Simulation summary

LDA gives InAlMg₅Ca (space group C2/c) (remark: doubtful) a density of states within about 0.4 eV of the Fermi energy of 0.348 states/eV per atom.

r2SCAN predicts that a neutral Cu vacancy in TaNb4Cu4Si4 (space group I4/m) (26-atom cell) has a density of states within about 0.4 eV of the Fermi energy of 0.340 states/eV per atom.

PBEsol gives Hf substituting for Sr in Sr2Pt3NiAl4 (space group C222) (1 in 6) a density of states within about 0.4 eV of the Fermi energy of 0.581 states/eV per atom.

LDA gives a neutral Pd-on-Mg antisite in Pd₃ScMg₂ (space group P4/mmm) (24 atoms/cell) a density of states within about 0.4 eV of the Fermi energy of 0.443 states/eV per atom.

PBEsol gives a neutral native B interstitial in T2-Ta₅B₂Si (space group I4/mcm) (32 atoms/cell) a density of states within about 0.4 eV of the Fermi energy of 0.309 states/eV per atom.

HISS predicts that a neutral vacant Zn site (site 5 of 5) in Zn₇NiY₂ (space group P4̄m2) (30 atoms/cell) has a density of states within about 0.4 eV of the Fermi energy of 0.444 states/eV per atom.

r2SCAN predicts that Cd substituting for Ga in CaAg2Ga2 (space group I4/mmm) (1 in 18) has a density of states within about 0.4 eV of the Fermi energy of 0.465 states/eV per atom.

r2SCAN gives AlInScY (space group F4̄3m) a density of states within about 0.4 eV of the Fermi energy of 0.514 states/eV per atom.

HSE06 gives a neutral Co-on-Si antisite in CoTiSi (space group P4/nmm) (24 atoms/cell) a density of states within about 0.4 eV of the Fermi energy of 0.515 states/eV per atom.

PBEsol predicts that a neutral vacant Zn site (site 3 of 3) in GaZn₃Sr₄ (space group Pmm2) (32 atoms/cell) has a density of states within about 0.4 eV of the Fermi energy of 0.844 states/eV per atom.

HSE06 gives InTi₂N (space group R3m) a density of states within about 0.4 eV of the Fermi energy of 0.397 states/eV per atom.

PBEsol predicts that Sn substituting for Zn (5-fold site) in CaZn2Al2 (space group P4/nmm) (12.5% Sn) has a density of states within about 0.4 eV of the Fermi energy of 0.301 states/eV per atom.